beta-SiC by Boltzmann equation in r2SCAN => ratio of the best direction's lattice thermal conductivity to the worst's at 300 K by the Boltzmann equation in r2SCAN 1.00, lattice thermal conductivity in its worst direction at 300 K by the Boltzmann equation in r2SCAN 491.53 W/(m K), mean width of the phonons, as a share of their frequency, in r2SCAN at 300 K 0.1 %, mean lattice thermal conductivity at 300 K by the Boltzmann equation in r2SCAN 491.53 W/(m K) [experimental value: thermal conductivity = 5 W/(cm K) (3C, 298 K)]
Cd1 Hg1 Se1 Te1 in R3m, no. 160 by Boltzmann equation in r2SCAN+rVV10 (remark: without scattering by electrons) => ratio of the best direction's lattice thermal conductivity to the worst's at 300 K by the Boltzmann equation in r2SCAN 1.29, lattice thermal conductivity in its worst direction at 300 K by the Boltzmann equation in r2SCAN 0.73 W/(m K), mean lattice thermal conductivity in r2SCAN with dispersion forces at 300 K 0.868 W/(m K)
ordered Mg0.2Zn0.8S in P3m1, no. 156 by Boltzmann equation in r2SCAN => ratio of the best direction's lattice thermal conductivity to the worst's at 300 K by the Boltzmann equation in r2SCAN 1.76, lattice thermal conductivity in its worst direction at 300 K by the Boltzmann equation in r2SCAN 13.04 W/(m K), mean width of the phonons, as a share of their frequency, at 300 K by the Boltzmann equation in r2SCAN 1.67 %, mean lattice thermal conductivity in r2SCAN at 300 K 19.6 W/(m K)
Cu2 Fe1 I4 in I-42m, no. 121 by Boltzmann equation in r2SCAN+rVV10 (remark: without scattering by spins) => ratio of the best direction's lattice thermal conductivity to the worst's at 300 K by the Boltzmann equation in r2SCAN 1.01, lattice thermal conductivity in its worst direction at 300 K by the Boltzmann equation in r2SCAN 2.14 W/(m K), mean lattice thermal conductivity in r2SCAN with dispersion forces at 300 K 2.15 W/(m K)
Y5BiP4 in R-3m by Boltzmann equation in r2SCAN+rVV10 (remark: without scattering by electrons; metallic, and in good metals electrons carry most of the heat; the lattice part leaves out scattering by electrons, so may be too high) => ratio of the best direction's lattice thermal conductivity to the worst's at 300 K by the Boltzmann equation in r2SCAN 1.71, lattice thermal conductivity in its worst direction at 300 K by the Boltzmann equation in r2SCAN 5.07 W/(m K), mean lattice thermal conductivity in r2SCAN with dispersion forces at 300 K 7.48 W/(m K)
Gd1 K1 S2 in R-3m, no. 166 by Boltzmann equation in r2SCAN (remark: without scattering by spins) => ratio of the best direction's lattice thermal conductivity to the worst's at 300 K by the Boltzmann equation in r2SCAN 2.24, lattice thermal conductivity in its worst direction at 300 K by the Boltzmann equation in r2SCAN 2.35 W/(m K), mean lattice thermal conductivity at 300 K by the Boltzmann equation in r2SCAN 4.28 W/(m K)
Bi2 Ca1 O4 in C2/m, no. 12 by Boltzmann equation in r2SCAN+rVV10 => ratio of the best direction's lattice thermal conductivity to the worst's at 300 K by the Boltzmann equation in r2SCAN 2.33, lattice thermal conductivity in its worst direction at 300 K by the Boltzmann equation in r2SCAN 2.72 W/(m K), mean width of the phonons, as a share of their frequency, in r2SCAN with dispersion forces at 300 K 3.3 %, mean lattice thermal conductivity at 300 K by the Boltzmann equation in r2SCAN 4.10 W/(m K)
Cu4MnSe4 in I-42m by Boltzmann equation in r2SCAN (remark: without scattering by electrons or spins; metallic, and in good metals electrons carry most of the heat; the lattice part leaves out scattering by electrons, so may be too high) => ratio of the best direction's lattice thermal conductivity to the worst's at 300 K by the Boltzmann equation in r2SCAN 1.07, lattice thermal conductivity in its worst direction at 300 K by the Boltzmann equation in r2SCAN 3.29 W/(m K), mean lattice thermal conductivity in r2SCAN at 300 K 3.45 W/(m K)
RuSb4 in C2/m by Boltzmann equation in r2SCAN (remark: without scattering by electrons; metallic, and in good metals electrons carry most of the heat; the lattice part leaves out scattering by electrons, so may be too high) => ratio of the best direction's lattice thermal conductivity to the worst's at 300 K by the Boltzmann equation in r2SCAN 1.45, lattice thermal conductivity in its worst direction at 300 K by the Boltzmann equation in r2SCAN 10.70 W/(m K), mean lattice thermal conductivity in r2SCAN at 300 K 13.7 W/(m K)
As1 Cu3 Te4 in I-42m, no. 121 by Boltzmann equation in r2SCAN (remark: without scattering by electrons; metallic, and in good metals electrons carry most of the heat; the lattice part leaves out scattering by electrons, so may be too high) => ratio of the best direction's lattice thermal conductivity to the worst's at 300 K by the Boltzmann equation in r2SCAN 1.26, lattice thermal conductivity in its worst direction at 300 K by the Boltzmann equation in r2SCAN 5.20 W/(m K), mean lattice thermal conductivity at 300 K by the Boltzmann equation in r2SCAN 6.10 W/(m K) [experimental value: As1 Cu3 Te4 (phase not stated): thermal conductivity = 5.9 W/(m K) (300 K)]
Ir2 O6 Y1 in P-31m, no. 162 by Boltzmann equation in r2SCAN (remark: without scattering by spins) => ratio of the best direction's lattice thermal conductivity to the worst's at 300 K by the Boltzmann equation in r2SCAN 1.59, lattice thermal conductivity in its worst direction at 300 K by the Boltzmann equation in r2SCAN 7.09 W/(m K), mean lattice thermal conductivity in r2SCAN at 300 K 9.9 W/(m K)
Bi6IrO12 in R-3 by Boltzmann equation in r2SCAN (remark: without scattering by spins) => ratio of the best direction's lattice thermal conductivity to the worst's at 300 K by the Boltzmann equation in r2SCAN 1.42, lattice thermal conductivity in its worst direction at 300 K by the Boltzmann equation in r2SCAN 1.59 W/(m K), mean lattice thermal conductivity in r2SCAN at 300 K 1.81 W/(m K)
cubic CdSe in F-43m, no. 216 by Boltzmann equation in r2SCAN+rVV10 => ratio of the best direction's lattice thermal conductivity to the worst's at 300 K by the Boltzmann equation in r2SCAN 1.00, lattice thermal conductivity in its worst direction at 300 K by the Boltzmann equation in r2SCAN 7.07 W/(m K), mean width of the phonons, as a share of their frequency, in r2SCAN with dispersion forces at 300 K 2.6 %, mean lattice thermal conductivity at 300 K by the Boltzmann equation in r2SCAN 7.07 W/(m K) [experimental value: CdSe (hexagonal, P63mc): thermal conductivity = 0.09 W/(cm K)]
Cr4 Cu1 In1 Te8 in F-43m, no. 216 by Boltzmann equation in r2SCAN (remark: without scattering by electrons or spins; metallic, and in good metals electrons carry most of the heat; the lattice part leaves out scattering by electrons, so may be too high) => ratio of the best direction's lattice thermal conductivity to the worst's at 300 K by the Boltzmann equation in r2SCAN 1.00, lattice thermal conductivity in its worst direction at 300 K by the Boltzmann equation in r2SCAN 5.65 W/(m K), mean lattice thermal conductivity in r2SCAN at 300 K 5.6 W/(m K)
Ca1 Mn2 P2 in P-3m1, no. 164 by Boltzmann equation in r2SCAN (remark: without scattering by spins) => ratio of the best direction's lattice thermal conductivity to the worst's at 300 K by the Boltzmann equation in r2SCAN 1.15, lattice thermal conductivity in its worst direction at 300 K by the Boltzmann equation in r2SCAN 9.42 W/(m K), mean lattice thermal conductivity in r2SCAN at 300 K 10.3 W/(m K)
ErGeH in Cmcm by Boltzmann equation in r2SCAN+rVV10 (remark: without scattering by electrons; metallic, and in good metals electrons carry most of the heat; the lattice part leaves out scattering by electrons, so may be too high) => ratio of the best direction's lattice thermal conductivity to the worst's at 300 K by the Boltzmann equation in r2SCAN 2.35, lattice thermal conductivity in its worst direction at 300 K by the Boltzmann equation in r2SCAN 4.84 W/(m K), mean lattice thermal conductivity in r2SCAN with dispersion forces at 300 K 8.46 W/(m K)
Bi2 Mn1 S4 in C2/m, no. 12 by Boltzmann equation in r2SCAN+rVV10 (remark: without scattering by spins) => ratio of the best direction's lattice thermal conductivity to the worst's at 300 K by the Boltzmann equation in r2SCAN 2.32, lattice thermal conductivity in its worst direction at 300 K by the Boltzmann equation in r2SCAN 0.89 W/(m K), mean lattice thermal conductivity in r2SCAN with dispersion forces at 300 K 1.43 W/(m K)
Cu1 Ge4 O12 Y2 in P-1, no. 2 by Boltzmann equation in r2SCAN (remark: without scattering by spins) => ratio of the best direction's lattice thermal conductivity to the worst's at 300 K by the Boltzmann equation in r2SCAN 1.45, lattice thermal conductivity in its worst direction at 300 K by the Boltzmann equation in r2SCAN 3.26 W/(m K), mean lattice thermal conductivity in r2SCAN at 300 K 4.07 W/(m K)
Ag1 Pd2 Se3 in P-3m1, no. 164 by Boltzmann equation in r2SCAN (remark: without scattering by electrons) => ratio of the best direction's lattice thermal conductivity to the worst's at 300 K by the Boltzmann equation in r2SCAN 2.14, lattice thermal conductivity in its worst direction at 300 K by the Boltzmann equation in r2SCAN 0.66 W/(m K), mean lattice thermal conductivity in r2SCAN at 300 K 1.17 W/(m K)
CsNdMnS3 in Cmcm by Boltzmann equation in r2SCAN+rVV10 (remark: without scattering by spins) => ratio of the best direction's lattice thermal conductivity to the worst's at 300 K by the Boltzmann equation in r2SCAN 3.36, lattice thermal conductivity in its worst direction at 300 K by the Boltzmann equation in r2SCAN 0.79 W/(m K), mean lattice thermal conductivity in r2SCAN with dispersion forces at 300 K 1.73 W/(m K)
ordered Ge0.125Si0.875O2 in Immm, no. 71 by Boltzmann equation in r2SCAN => ratio of the best direction's lattice thermal conductivity to the worst's at 300 K by the Boltzmann equation in r2SCAN 1.19, lattice thermal conductivity in its worst direction at 300 K by the Boltzmann equation in r2SCAN 41.81 W/(m K), mean width of the phonons, as a share of their frequency, at 300 K by the Boltzmann equation in r2SCAN 0.50 %, mean lattice thermal conductivity at 300 K by the Boltzmann equation in r2SCAN 45.35 W/(m K)
NbSe4 in P-1 by Boltzmann equation in r2SCAN+rVV10 (remark: without scattering by electrons) => ratio of the best direction's lattice thermal conductivity to the worst's at 300 K by the Boltzmann equation in r2SCAN 12.70, lattice thermal conductivity in its worst direction at 300 K by the Boltzmann equation in r2SCAN 0.97 W/(m K), mean lattice thermal conductivity at 300 K by the Boltzmann equation in r2SCAN 5.01 W/(m K)
Ag1 Cd2 Ga1 Te4 in Cm, no. 8 by Boltzmann equation in r2SCAN+rVV10 (remark: without scattering by electrons) => ratio of the best direction's lattice thermal conductivity to the worst's at 300 K by the Boltzmann equation in r2SCAN 1.22, lattice thermal conductivity in its worst direction at 300 K by the Boltzmann equation in r2SCAN 1.17 W/(m K), mean lattice thermal conductivity at 300 K by the Boltzmann equation in r2SCAN 1.28 W/(m K), mean lattice thermal conductivity in r2SCAN with dispersion forces at 300 K in grains of 20 nm 0.608 W/(m K)
Hg1 Mg2 S3 in Fdd2, no. 43 by Boltzmann equation in r2SCAN+rVV10 => ratio of the best direction's lattice thermal conductivity to the worst's at 300 K by the Boltzmann equation in r2SCAN 1.06, lattice thermal conductivity in its worst direction at 300 K by the Boltzmann equation in r2SCAN 1.60 W/(m K), mean width of the phonons, as a share of their frequency, at 300 K by the Boltzmann equation in r2SCAN 2.47 %, mean lattice thermal conductivity at 300 K by the Boltzmann equation in r2SCAN 1.65 W/(m K)
CrPSe2S2 in C2/m by Boltzmann equation in r2SCAN+rVV10 (remark: without scattering by spins) => ratio of the best direction's lattice thermal conductivity to the worst's at 300 K by the Boltzmann equation in r2SCAN 6.54, lattice thermal conductivity in its worst direction at 300 K by the Boltzmann equation in r2SCAN 1.23 W/(m K), mean lattice thermal conductivity in r2SCAN with dispersion forces at 300 K 5.07 W/(m K)
Fe1 La3 O6 in Cmc2_1, no. 36 by Boltzmann equation in r2SCAN (remark: without scattering by spins) => ratio of the best direction's lattice thermal conductivity to the worst's at 300 K by the Boltzmann equation in r2SCAN 1.61, lattice thermal conductivity in its worst direction at 300 K by the Boltzmann equation in r2SCAN 2.47 W/(m K), mean lattice thermal conductivity at 300 K by the Boltzmann equation in r2SCAN 3.13 W/(m K), mean lattice thermal conductivity in r2SCAN at 300 K in grains of 50 nm 1.8 W/(m K)
K1 Te2 Y1 in R-3m, no. 166 by Boltzmann equation in r2SCAN+rVV10 => ratio of the best direction's lattice thermal conductivity to the worst's at 300 K by the Boltzmann equation in r2SCAN 1.74, lattice thermal conductivity in its worst direction at 300 K by the Boltzmann equation in r2SCAN 2.42 W/(m K), mean width of the phonons, as a share of their frequency, in r2SCAN with dispersion forces at 300 K 1.3 %, mean lattice thermal conductivity at 300 K by the Boltzmann equation in r2SCAN 3.61 W/(m K)
alpha-SnO in P4/nmm, no. 129 by Boltzmann equation in r2SCAN+rVV10 (remark: without scattering by electrons) => ratio of the best direction's lattice thermal conductivity to the worst's at 300 K by the Boltzmann equation in r2SCAN 3.30, lattice thermal conductivity in its worst direction at 300 K by the Boltzmann equation in r2SCAN 3.63 W/(m K), mean lattice thermal conductivity in r2SCAN with dispersion forces at 300 K 9.2 W/(m K)
Zr3Te4S2 in P3m1 by Boltzmann equation in r2SCAN+rVV10 (remark: without scattering by electrons; metallic, and in good metals electrons carry most of the heat; the lattice part leaves out scattering by electrons, so may be too high) => ratio of the best direction's lattice thermal conductivity to the worst's at 300 K by the Boltzmann equation in r2SCAN 14.63, lattice thermal conductivity in r2SCAN with dispersion forces at 300 K in the worst direction 0.73 W/(m K)
Ge1 In1 Te1 in R-3m, no. 166 by Boltzmann equation in r2SCAN+rVV10 (remark: without scattering by electrons) => ratio of the best direction's lattice thermal conductivity to the worst's at 300 K by the Boltzmann equation in r2SCAN 7.85, lattice thermal conductivity in r2SCAN with dispersion forces at 300 K in the worst direction 1.70 W/(m K), mean lattice thermal conductivity at 300 K by the Boltzmann equation in r2SCAN 9.48 W/(m K)
chalcopyrite CdSiAs2 in I-42d, no. 122 by Boltzmann equation in r2SCAN+rVV10 => ratio of the best direction's lattice thermal conductivity to the worst's at 300 K by the Boltzmann equation in r2SCAN 1.12, lattice thermal conductivity in its worst direction at 300 K by the Boltzmann equation in r2SCAN 6.88 W/(m K), mean width of the phonons, as a share of their frequency, in r2SCAN with dispersion forces at 300 K 1.0 %, mean lattice thermal conductivity at 300 K by the Boltzmann equation in r2SCAN 7.42 W/(m K)
Cd2 Mg1 Te3 in Cc, no. 9 by Boltzmann equation in r2SCAN => ratio of the best direction's lattice thermal conductivity to the worst's at 300 K by the Boltzmann equation in r2SCAN 1.07, lattice thermal conductivity in its worst direction at 300 K by the Boltzmann equation in r2SCAN 3.86 W/(m K), mean width of the phonons, as a share of their frequency, at 300 K by the Boltzmann equation in r2SCAN 1.56 %, mean lattice thermal conductivity in r2SCAN at 300 K 4 W/(m K)